Calculations on H_i point defect near the interface of a-Al$_2$O$_3$ on a-SiO$_2$ (0.7 Å inside a-SiO$_2$ from interface 1, coordinated by 1 O (q = +1) or 2 Al (q = -1)) with r2SCAN (remark: one site in one model; a metastable level in HSE06; the same calculation in HSE06 missed its lab check) yield a (+1/0) charge transition level above the a-Al$_2$O$_3$ VBM of 4.26 eV.